{"compound": "MgYbGa₄", "space_group": "P6̄m2, hexagonal", "method": "r2SCAN", "lattice parameter a [Å]": 4.353, "lattice constant c [Å]": 6.927, "density ρ [g/cm3]": 6.957, "mean NN distance [Å]": 2.689, "smallest interatomic separation [Å]": 2.591}
{"compound": "Ta₃VW₂", "space_group": "P4/mmm, tetragonal", "method": "r2SCAN", "lattice parameter a [Å]": 3.218, "lattice constant c [Å]": 9.575, "density ρ [g/cm3]": 16.10, "mean NN distance [Å]": 2.773, "smallest interatomic separation [Å]": 2.762}
{"compound": "PtSi3P2", "space_group": "P1", "method": "r2SCAN", "lattice parameter a [Å]": 4.867, "unit cell dimension b [Å]": 5.502, "lattice constant c [Å]": 8.104}
{"compound": "K₅HBr₄", "space_group": "I4/mmm, tetragonal", "method": "r2SCAN", "lattice parameter a [Å]": 4.617, "lattice constant c [Å]": 32.24}
{"compound": "wurtzite magnesium selenide", "system": "Ga at the Mg position, 1 out of 24", "method": "HSE06", "lattice parameter a [Å]": 4.234, "lattice constant c [Å]": 6.819, "⟨d⟩ from the doped site to its 4 NNs [Å]": 2.629, "change in cell volume per atom [%]": 0.365}
{"compound": "strontium nitride hydride (Sr₂NH)", "space_group": "R3̄m, rhombohedral", "method": "r2SCAN", "lattice parameter a [Å]": 3.806, "lattice constant c [Å]": 18.93, "density ρ [g/cm3]": 3.991, "mean NN distance [Å]": 2.647, "smallest interatomic separation [Å]": 2.584}
{"compound": "BiIn₃Se₆", "space_group": "P2₁/m, monoclinic", "method": "r2SCAN", "lattice parameter a [Å]": 11.28, "unit cell dimension b [Å]": 4.059, "lattice constant c [Å]": 13.35, "density ρ [g/cm3]": 6.076, "mean NN distance [Å]": 2.658, "lattice angle β of the conventional cell [°]": 113.3}
{"compound": "tau-MnAl", "space_group": "P4/mmm", "method": "r2SCAN", "lattice parameter a [Å]": 2.721, "lattice constant c [Å]": 3.623, "experiment": "a = 2.77, c = 3.54 Å (τ, tetragonally distorted CsCl type)"}
{"compound": "HfTiCo₂Cu₂Al₂", "space_group": "P4̄m2, tetragonal", "method": "r2SCAN", "lattice parameter a [Å]": 4.216, "lattice constant c [Å]": 6.012}
{"compound": "Pd₅Al₂", "space_group": "P1̄, triclinic", "method": "r2SCAN", "lattice parameter a [Å]": 4.549, "unit cell dimension b [Å]": 6.673, "lattice constant c [Å]": 7.215}
{"compound": "InAlS2", "space_group": "P-1", "method": "PBEsol", "lattice parameter a [Å]": 5.889, "unit cell dimension b [Å]": 6.321, "lattice constant c [Å]": 6.341, "density ρ [g/cm3]": 3.695, "mean NN distance [Å]": 2.433, "mean bond length at the Al site for 4-fold coordination [Å]": 2.273}
{"compound": "Au₅In", "space_group": "P4/mmm, tetragonal", "system": "Ag at the Au position (next to 9 Au and 1 In), 1 out of 20", "method": "r2SCAN", "lattice parameter a [Å]": 3.600, "lattice constant c [Å]": 8.540, "⟨d⟩ from the doped site to its 10 NNs [Å]": 2.894, "change in cell volume per atom [%]": -0.068}
{"compound": "Sc3CoAl3Sn2", "space_group": "P31m", "system": "Cd substituting for Al, 1 in 9", "method": "r2SCAN", "lattice parameter a [Å]": 6.995, "lattice constant c [Å]": 4.079, "⟨d⟩ from the doped site to its 10 NNs [Å]": 2.900, "change in cell volume per atom [%]": 1.206}
{"compound": "BaSr3S4", "space_group": "Cmmm", "system": "Cl substituting for S (next to 2 Ba and 4 Sr), 1 in 16", "method": "r2SCAN", "lattice parameter a [Å]": 8.680, "unit cell dimension b [Å]": 12.28, "lattice constant c [Å]": 4.332, "⟨d⟩ from the doped site to its 6 NNs [Å]": 3.164, "change in cell volume per atom [%]": -0.410}
{"compound": "Sn₂HfF₈", "system": "Ga at the Sn position in a sheet, 1 out of 8", "method": "HSE06", "lattice parameter a [Å]": 7.464, "unit cell dimension b [Å]": 9.720, "thickness d from the bottommost to the topmost atom [Å]": 3.222, "⟨d⟩ from the doped site to its 5 NNs [Å]": 2.054, "relative variation of the area per atom [%]": -1.430}
{"compound": "Nb₃Ag₂", "space_group": "Fmmm, orthorhombic", "method": "r2SCAN", "lattice parameter a [Å]": 4.767, "unit cell dimension b [Å]": 4.770, "lattice constant c [Å]": 15.56, "density ρ [g/cm3]": 9.282, "mean NN distance [Å]": 2.811, "mean bond length at the Ag site for 14-fold coordination [Å]": 3.042}
{"compound": "VNbO₄", "space_group": "Cm, monoclinic", "method": "PBEsol", "lattice parameter a [Å]": 12.24, "unit cell dimension b [Å]": 3.897, "lattice constant c [Å]": 6.544}
{"compound": "RhAl₃", "space_group": "P6₃/mmc, hexagonal", "system": "Si at the Al position (3-fold site), 1 out of 24", "method": "r2SCAN", "lattice parameter a [Å]": 4.246, "lattice constant c [Å]": 7.742, "⟨d⟩ from the doped site to its 3 NNs [Å]": 2.404, "change in cell volume per atom [%]": -0.443}
{"compound": "Mn2Fe9Co", "space_group": "P-6m2", "system": "Ru substituting for Fe (site 1 of 5), 3.7% Ru", "method": "r2SCAN", "remark": "not the ground state", "lattice parameter a [Å]": 2.559, "lattice constant c [Å]": 26.13, "⟨d⟩ from the doped site to its 12 NNs [Å]": 2.614, "change in cell volume per atom [%]": -1.250}
{"compound": "AgCuF₃", "space_group": "Pnma, orthorhombic", "method": "PBEsol", "lattice parameter a [Å]": 5.543, "unit cell dimension b [Å]": 7.886, "lattice constant c [Å]": 5.523, "density ρ [g/cm3]": 6.284, "mean NN distance [Å]": 2.085, "smallest interatomic separation [Å]": 2.003}
{"compound": "Sc₂PdZn₅", "space_group": "P2₁/m, monoclinic", "method": "r2SCAN", "lattice parameter a [Å]": 3.543, "unit cell dimension b [Å]": 9.034, "lattice constant c [Å]": 8.533}
{"compound": "IrNiO₄", "system": "(010) film, ~12 Å slab cut parallel to the {110} planes of the tetragonal parent structure", "method": "PBEsol", "lattice parameter a [Å]": 3.055, "unit cell dimension b [Å]": 6.159, "mean NN distance [Å]": 1.900, "thickness d from the bottommost to the topmost atom [Å]": 11.87}
{"compound": "Tl6SBr4", "space_group": "P4/mnc", "system": "Cd substituting for Tl (site 1 of 2), 1 in 24", "method": "r2SCAN", "lattice parameter a [Å]": 8.788, "lattice constant c [Å]": 9.398, "average distance from the dopant site to its nearest neighbor [Å]": 2.579, "change in cell volume per atom [%]": -0.941}
{"compound": "scandium sesquisulfide (Sc₂S₃)", "space_group": "Fddd, orthorhombic", "system": "Sn at the Sc position (site 2 of 2), 1 out of 16", "method": "r2SCAN", "lattice parameter a [Å]": 7.461, "unit cell dimension b [Å]": 10.47, "lattice constant c [Å]": 22.13, "⟨d⟩ from the doped site to its 6 NNs [Å]": 2.646, "change in cell volume per atom [%]": 1.189}